r2SCAN+U predicts that Fe₄O₁₂Sr₃Tl (Amm2, no. 38) (remark: the magnetic order is undecided) has a net spin moment of 0.38 μB per atom.